Computed values

* Ca₂CuO₃ [Immm], +1% equibiaxial strain in (100): HSE06 density of states within about 0.2 eV of the Fermi level 0.088 states/eV per atom, energy relative to the unstrained cell 2.815 meV/atom, mean in-plane stress, positive in tension 3.556 GPa
* ordered AlTe₀.₇₅Se₀.₂₅At [P1], at 1 GPa: HSE06+D3 lowest optical phonon at the zone centre (negative if imaginary) 23.81 cm⁻¹
* ScRuZn₂ [I4/mmm]: rev-vdW-DF2 volume 15.0 Å³/atom
* AgCuHgSnTe4 [I-4], at 4 GPa: HSE06 calculated band gap 0.48 eV
* CoNiCu₂ [I4̄m2]: r2SCAN density 9.087 g/cm³, mean distance to the nearest neighbour 2.503 Å, lattice constant a 3.569 Å, lattice constant c 7.021 Å, mean distance from the Co site to its 12 nearest neighbours 2.510 Å
* TiNbNi₂Zn₂ [P3̄m1], at 10 GPa: HSE06 density of states within about 0.2 eV of the Fermi level 0.338 states/eV per atom
* ordered BaHf₀.₅Ti₀.₅RhP₂ [C222]: LDA volume 20.2 Å³/atom
* Sc₆Sn₂N [Fm3̄m]: r2SCAN electron-phonon coupling constant λ 0.507, electrons' mean free path at 300 K 2.412 nm
* GaB₃As₄ [P3̄m1]: SevenNet-l3i5 (machine-learned potential) lowest optical phonon at the zone centre (negative if imaginary) -62.48 cm⁻¹
* ordered RbCl₀.₂₅Br₀.₇₅ [Pm3̄m]: DD-RSH-CAM calculated smallest direct gap 7.879 eV
* Mg₄PtAgGe₂ [P6̄m2]: PBEsol bulk modulus 75 GPa
* Cu4Zn2Si2SeS7 [Pm]: TM (remark: doubtful: it includes the strain energy of another functional's geometry) formation energy -0.50 eV/atom
* MgAl2O4 [Cmcm]: PBEsol calculated band gap 5.07 eV
* HfGaAl₂ [P4/mmm]: PBEsol elastic constant C33 155.2 GPa, elastic constant C44 63.33 GPa, Drude plasma energy (mean over directions) 7.315 eV, Drude plasma energy (in the basal plane) 7.273 eV, Drude plasma energy (along c) 7.398 eV, resistivity times mean free path, ρλ (mean over directions) 8.770 10⁻¹⁶ Ω m²
* 2H-NbSe₂, sheared by +3% between the [11̄00] and [0001] axes: r²SCAN+D3(BJ) density of states within about 0.2 eV of the Fermi level 0.926 states/eV per atom, energy relative to the unstrained cell 0.454 meV/atom, shear stress 0.207 GPa
* B2Al4Sb5As [P3m1]: r2SCAN lowest optical phonon at the zone centre (negative if imaginary) 37.99 cm⁻¹
* Ca₃SnSe₄ [Cmmm]: PBEsol long-wavelength refractive index (mean over directions) 2.767
* hcp Ir, +3.6% equibiaxial strain in (112̄0): r2SCAN (remark: without LO-TO splitting) highest zone-center phonon frequency 154 cm-1
* Cd3Zn3SeTe5 [P3m1], at 1.5 GPa: PBEsol volume 29.1 Å³/atom
* ordered Sc₀.₅Al₀.₅N [P4/mmm], +3.6% equibiaxial strain in (001): WC volume 10.5 Å³/atom
* Mn₂AlGe [I4mm], +2% strain applied along the [110] axis: r2SCAN (remark: without LO-TO splitting) highest zone-center phonon frequency 435 cm-1
* RhZnSn [F-43m]: PET-OMAD-S (machine-learned potential) (remark: without LO-TO splitting) highest zone-center phonon frequency 192 cm-1
* Bi2S2Se [R-3m]: rVV10 elastic constant C13 23.86 GPa, elastic constant C33 42.78 GPa, elastic constant C44 22.81 GPa, Poisson's ratio (Hill average) 0.260
* Ba2Ga3Si [P6/mmm], -1% biaxial strain in the (11-20) plane: PBEsol volume 26.3 Å³/atom